We ran rev-vdW-DF2 on the band of the torsion of OH bonded to Si (mixed with the symmetric N-C stretch of CH3 bonded to N; the 2nd highest in wavenumber of 3 such; one mode per cell) at the reacting site after the step O-H* + SiMe2(NMe2)2 → O-SiMe(NMe2)2* + CH4 on alpha-cristobalite SiO2 (101) surface carrying 4.9 × 10¹⁴ single silanols/cm² (in-plane cell area of 1.6 nm²) (remark: such values missed their lab check in r2SCAN+rVV10; the product may have lower forms) and found that its harmonic wavenumber is 923 cm-1.
When the band of the antisymmetric C-H stretch of CH3 bonded to C (6 modes per cell) at the reacting site after the step Si-H* + Hf(NEtMe)4 → Si-Hf(NEtMe)3* + HNEtMe on 2×1-reconstructed (100) face of silicon with one hydrogen atom chemisorbed on every dimer atom (in-plane cell area of 1.2 nm²) is calculated with rev-vdW-DF2 (remark: the product may have lower forms), the harmonic wavenumber (intensity-weighted mean) is 3006 cm-1.